Calculated properties

Crystal & Space group & Case & Functional & Adsorption energy of C by r2SCAN [eV] & Adsorption energy of CH3 by r2SCAN [eV] & Adsorption energy of C less that of CH3 by r2SCAN [eV] \\
\hline
intermetallic YMg$_{2}$Pd$_{5}$ & #139 & (114) face & r²SCAN & 2.68 & 0.54 & 2.14 \\
intermetallic Co$_{3}$Ni & #194 & (0001) face & r²SCAN & 2.403 & 0.30 & 2.10 \\